## hydrogen-passivated Si(100)-2×1 surface with one H bonded to each dimer Si atom, reaction Si-H* + PCl3 → Si-PCl2* + HCl (ligand exchange on a hydrogen-ended surface), 1.18 nm² supercell
r2SCAN+rVV10 results
length of the new P-Si bond in the product: 2.30 Å